DFT results

Crystal & System & Functional & Remark & Result \\
\hline
amorphous HfO2 surface with OH at an areal density of 6.7 nm⁻² & surface O atom (bonded to 2 H and Hf; donating 2 H bonds to O; 3.0 Å below the adsorbate-free surface's top heavy atom) beside intact adsorbed hexafluoroacetylacetone (enol), adsorbed at an areal density of 0.84/nm² & PBEsol ΔSCF on r2SCAN+rVV10 geometries & its lab check passed, but had no case like this; one small patch, and a learned potential made the glass; at best metastable, as a reacted form is lower; a bond of the surface opens & core-level O 1s binding energy (from the vacuum level of the adsorbate-free surface, calibrated to one measured line) 537.21 eV; core-level O 1s binding-energy shift (relative to the substrate's own line) 2.70 eV \\
clean Mo(110) surface & O atom (bonded to H and C, and to Mo of the surface) of intact adsorbed CF3COOH, adsorbed at an areal density of 0.89/nm² & PBEsol ΔSCF on r2SCAN+rVV10 geometries & its lab check passed, but had no case like this & core-level O 1s binding energy (from the Fermi level, calibrated to one measured line) 533.39 eV \\
amorphous SiO2 surface with OH at an areal density of 4.1 nm⁻² & surface O atom (bonded to H and Si, and to Ga of the adsorbate; donating an H bond to O; 0.1 Å below the adsorbate-free surface's top heavy atom) beside intact adsorbed GaCl3, adsorbed at an areal density of 0.69/nm² & PBEsol ΔSCF on r2SCAN+rVV10 geometries & its lab check passed, but had no case like this; one small patch, and a learned potential made the glass; the surface is metastable, as it has a lower form & core-level O 1s binding energy (from the vacuum level of the adsorbate-free surface, calibrated to one measured line) 538.94 eV; core-level O 1s binding-energy shift (relative to the substrate's own line) 0.78 eV \\
amorphous Al2O3 surface with OH at an areal density of 7.2 nm⁻² & surface O atom (bonded to 3 Al; accepting an H bond from O; 2.9 Å below the adsorbate-free surface's top heavy atom) beside reacted SiHCl3 (split into Cl2H2OSi (with OH from the slab, with no bond to the surface) and Cl (on Al)), adsorbed at an areal density of 0.90/nm² & PBEsol ΔSCF on r2SCAN+rVV10 geometries & its lab check passed, but had no case like this; one small patch, and a learned potential made the glass; the surface is metastable, as it has a lower form; other products may be lower & core-level O 1s binding energy (from the vacuum level of the adsorbate-free surface, calibrated to one measured line) 535.84 eV; core-level O 1s binding-energy shift (relative to the substrate's own line) -0.20 eV \\
bare CoSi2(111), ending in a Si-Co-Si trilayer & O atom (bonded to H and C; donating an H bond to O) of intact adsorbed hexafluoroacetylacetone (enol), coverage 0.91 per nm² & r2SCAN ΔSCF on r2SCAN+rVV10 geometries & its lab check passed, but had no case like this & core-level O 1s binding energy (from the Fermi level, calibrated to one measured line) 532.11 eV \\
hydroxylated wurtzite ZnO(0001), with 5.6 bridging OH per nm² & surface O atom (bonded to H and Zn, and to Hf of the adsorbate; donating an H bond to O; 0.5 Å above the adsorbate-free surface's top heavy atom) beside the adsorbed product of the step O-H* + Hf(NMe2)4 → O-Hf(NMe2)3* + HNMe2, coverage 0.92 per nm² & r2SCAN ΔSCF on r2SCAN+rVV10 geometries & its lab check passed, but had no case like this; the slab has an unscreened polarization field; the slab's own field lowers the top's lines by roughly 0.2 eV against the substrate's; the product may have lower forms & core-level O 1s binding energy (from the vacuum level of the adsorbate-free surface, calibrated to one measured line) 534.33 eV; core-level O 1s binding-energy shift (relative to the substrate's own line) 1.05 eV; initial-state part of the O 1s shift (relative to the substrate's own line) 0.10 eV \\
bare RuAl(110) & O atom (in C6H15O3Si; bonded to C and Si) of reacted Si(OEt)4 (split into C6H15O3Si (on Al and Ru) and C2H5O (on Al and Ru)), coverage 1.00 per nm² & r2SCAN ΔSCF on r2SCAN+rVV10 geometries & its lab check passed, but had no case like this; other products may be lower; the hole is probably overscreened in this small cell & core-level O 1s binding energy (from the Fermi level, calibrated to one measured line) 532.11 eV \\
W(110)/monoclinic HfO2(010)/W(110) with an excess of 5.6 O atoms nm⁻² & O atom (bonded to 1 Hf at 2.01 Å and 2 W at 2.02 to 2.09 Å; 2.6 Å from the defect's centre; 1.6 Å into the monoclinic HfO2(010) from the electrode's outer plane) at interstitial N (1.7 Å into the monoclinic HfO2(010) from the electrode's outer plane) in a stack & LAK ΔSCF on r2SCAN geometries & atoms' shifts narrowly missed their lab check; one small model of the interface; atoms move off their sites; the oxide's binding energies are probably too high & core-level O 1s binding energy (from the Fermi level, calibrated to one measured line) 530.10 eV \\
bare Cu2O(111) & surface O atom (bonded to 4 Cu; 1.1 Å below the surface's top heavy atom; one of 4 alike) & r2SCAN ΔSCF on r2SCAN+rVV10 geometries & its lab check passed, but had no case like this; another termination may be more stable; the surface is metastable, as it has a lower form & core-level O 1s binding energy (from the vacuum level, calibrated to one measured line) 536.13 eV; core-level O 1s binding-energy shift (relative to the substrate's own line) 0.40 eV; initial-state part of the O 1s shift (relative to the substrate's own line) 0.25 eV; final-state (screening) part of the O 1s shift (relative to the substrate's own line) 0.15 eV \\
hydroxyl-covered monoclinic ZrO2(-111) with a bridging OH density of 4.5 × 10¹⁴ cm⁻² & O atom (in C6H17N2OZr; bonded to H and Zr, and to Zr of the surface) of the adsorbed product of the step O-Zr(NEtMe)3* + H2O → O-Zr(NEtMe)2(OH)* + HNEtMe (earlier: Zr(NEtMe)4 binds at O-H and loses NEtMe as HNEtMe), adsorbed at an areal density of 0.75/nm² & r2SCAN ΔSCF on r2SCAN+rVV10 geometries & its lab check passed, but had no case like this; the product may have lower forms & core-level O 1s binding energy (from the vacuum level of the adsorbate-free surface, calibrated to one measured line) 536.53 eV; core-level O 1s binding-energy shift (relative to the substrate's own line) 1.87 eV; initial-state part of the O 1s shift (relative to the substrate's own line) 0.76 eV; final-state (screening) part of the O 1s shift (relative to the substrate's own line) 1.11 eV \\
bare GaN(10-10) & O atom (bonded to H and C; donating an H bond to N) of intact adsorbed acetic acid, coverage 1.01 per nm² & PBEsol ΔSCF on r2SCAN+rVV10 geometries & its lab check passed, but had no case like this; at best metastable, as a reacted form is lower & core-level O 1s binding energy (from the vacuum level of the adsorbate-free surface, calibrated to one measured line) 536.51 eV \\
amorphous HfO2 sandwiched between TiN(001) electrodes with 5.2 additional O atoms/nm² & O atom (bonded to 1 Ti at 1.89 Å and 2 Hf at 2.06 to 2.26 Å; 1.9 Å into the amorphous HfO2 from the electrode's outer plane) in a stack & r2SCAN ΔSCF & atoms' shifts narrowly missed their lab check; one small model of the interface; the stack has a lower, rebuilt form; the oxide's binding energies are probably too high & core-level O 1s binding energy (from the Fermi level, calibrated to one measured line) 530.09 eV \\
clean NiSi(010) (Pnma setting, b the shortest axis) & O atom (bonded to H and C, and to Si of the surface) of intact adsorbed iPrOH, adsorbed at an areal density of 0.89/nm² & RPBE ΔSCF on r2SCAN+rVV10 geometries & its lab check passed, but had no case like this; the thin slab distorts; the surface is metastable, as it has a lower form & core-level O 1s binding energy (from the Fermi level, calibrated to one measured line) 533.77 eV \\
bare W(110) & O atom (in ClMoO2; bonded to Mo, and to W of the surface; one of 2 alike) of reacted MoO2Cl2 (split into ClMoO2 (on W) and Cl (on W)), coverage 0.88 per nm² & r2SCAN ΔSCF on r2SCAN+rVV10 geometries & its lab check passed, but had no case like this; other products may be lower & core-level O 1s binding energy (from the Fermi level, calibrated to one measured line) 529.97 eV \\
bare Si(100) p(2×2) surface with tilted dimers & O atom (bonded to H and C) of intact adsorbed acetic acid, adsorbed at an areal density of 0.85/nm² & HSE06 ΔSCF on r2SCAN+rVV10 geometries & - & core-level O 1s binding energy (from the vacuum level of the adsorbate-free surface, calibrated to one measured line) 537.12 eV \\
bare Rh(111) & O atom (bonded to H and C, and to Rh of the surface) of intact adsorbed CF3COOH, coverage 1.01 per nm² & RPBE ΔSCF on r2SCAN+rVV10 geometries & its lab check passed, but had no case like this & core-level O 1s binding energy (from the Fermi level, calibrated to one measured line) 532.34 eV \\
clean Ru(0001) surface & O atom (bonded to C, and to Ru of the surface; one of 2 alike) of intact adsorbed CoCp(CO)2, adsorbed at an areal density of 0.99/nm² & r2SCAN ΔSCF on r2SCAN+rVV10 geometries & its lab check passed, but had no case like this; at best metastable, as a reacted form is lower & core-level O 1s binding energy (from the Fermi level, calibrated to one measured line) 530.73 eV \\
a-HfO2 on a-In3GaZn2O8 & mean line of the regular O atoms inside the amorphous HfO2 in a stack & r2SCAN ΔSCF on HSE06 geometries & one small model of the interface; includes this model's interface dipole & core-level O 1s binding energy (from the valence band maximum of amorphous In3GaZn2O8, calibrated to one measured line) 528.54 eV \\
(0001) surface of 4H-SiC with every top-layer Si atom terminated by a single OH & O atom (in ClMoO2; bonded to Mo; accepting an H bond from O; one of 2 alike) of the adsorbed product of the step O-H* + MoO2Cl2 → O-MoO2Cl* + HCl, adsorbed at an areal density of 1.02/nm² & PBEsol ΔSCF on r2SCAN+rVV10 geometries & its lab check passed, but had no case like this; an idealized termination; the product may have lower forms; less sure, as electrons probably drifted into a level that the hole pulls down & core-level O 1s binding energy (from the vacuum level of the adsorbate-free surface, calibrated to one measured line) 535.41 eV \\
(111) face of TiN with a full O adlayer, one-third H-capped, occupying the positions of the missing next N layer & O atom (bonded to H, and to Ti of the surface) of intact adsorbed OH, adsorbed at an areal density of 1.08/nm² & r2SCAN ΔSCF on r2SCAN+rVV10 geometries & its lab check passed, but had no case like this; an idealized termination; at best metastable, as a reacted form is lower; a bond of the surface opens & core-level O 1s binding energy (from the Fermi level, calibrated to one measured line) 532.43 eV \\
amorphous InGaZnO4 with 6.9 OH per nm² & surface O atom (bonded to Zn and Ga, and to Si of the adsorbate; 0.4 Å below the adsorbate-free surface's top heavy atom) beside reacted SiH(NMe2)3 (split into C6H18N3Si (on O) and H (on Ga)), coverage 0.86 per nm² & HSE06 ΔSCF on r2SCAN+rVV10 geometries & its lab check passed, but had no case like this; one small patch, and a learned potential made the glass; the surface is metastable, as it has a lower form; other products may be lower & core-level O 1s binding energy (from the vacuum level of the adsorbate-free surface, calibrated to one measured line) 535.99 eV; core-level O 1s binding-energy shift (relative to the substrate's own line) 1.45 eV \\
clean Ir(111) surface & O atom (in O2; bonded to O, and to Ir of the surface) of reacted O3 (split into O2 (on Ir) and O (on Ir)), adsorbed at an areal density of 0.98/nm² & PBEsol ΔSCF on r2SCAN+rVV10 geometries & other products may be lower & core-level O 1s binding energy (from the Fermi level, calibrated to one measured line) 530.69 eV \\
hydroxylated anatase TiO2(001), with 4.7 terminal OH per nm² & surface O atom (bonded to Ti, and to Ti of the adsorbate; level with the adsorbate-free surface's top heavy atom) beside the adsorbed product of the step O-Ti(NMe2)3* + H2O → O-Ti(NMe2)2(OH)* + HNMe2 (earlier: Ti(NMe2)4 binds at O-H and loses NMe2 as HNMe2), coverage 0.78 per nm² & PBEsol ΔSCF on r2SCAN+rVV10 geometries & its lab check passed, but had no case like this; the real surface's full reconstruction is left out; the product may have lower forms & core-level O 1s binding energy (from the vacuum level of the adsorbate-free surface, calibrated to one measured line) 535.39 eV; core-level O 1s binding-energy shift (relative to the substrate's own line) -0.29 eV \\
amorphous ZrO2 between TiN(001) electrodes & O atom (bonded to 2 Zr at 1.99 to 2.16 Å and 1 Ti at 2.03 Å; 2.0 Å into the amorphous ZrO2 from the electrode's outer plane) in a stack & r2SCAN ΔSCF & atoms' shifts narrowly missed their lab check; one small model of the interface; the stack has a lower, rebuilt form; the oxide's binding energies are probably too high & core-level O 1s binding energy (from the Fermi level, calibrated to one measured line) 530.46 eV \\
amorphous Al2O3 sandwiched between TiN(001) electrodes with 5.2 additional O atoms/nm² & O atom (bonded to 2 Al at 1.73 to 1.75 Å with an angle of 145°; 4.1 Å into the amorphous Al2O3 from the electrode's outer plane) in a stack & r2SCAN ΔSCF & atoms' shifts narrowly missed their lab check; one small model of the interface; the stack has a lower, rebuilt form; the oxide's binding energies are probably too high & core-level O 1s binding energy (from the Fermi level, calibrated to one measured line) 529.65 eV \\